Computed values

Crystal	Space group	Case	Theory	Result
NbSi2C3	I-4m2, no. 119	-3% uniaxial deformation along [001]	r2SCAN meta-GGA	density of states within about 0.2 eV of the Fermi level 0.409 states/eV per atom; energy relative to the unstrained cell 6.938 meV/atom; uniaxial stress, positive in tension -5.912 GPa
1T-SnSSe	-	-	PBE+D3(BJ)	electron effective mass 0.31 m_e